compound & symmetry & case & method & remark & formation energy at +2% (001) biaxial strain relative to the unstrained crystal, charge state +1, Fermi level at the valence band maximum [meV] \\
\hline
CuAu-I ordered In$_{0.5}$Ga$_{0.5}$As & P$\bar{4}$m2, No. 115 & substitutional Sb on the Ga site (Sb$_{\mathrm{Ga}}$), an ordered alloy, in its lowest form at each charge & HSE06 hybrid DFT & a charge isn't stable at this strain; not checked against measurements & -216 \\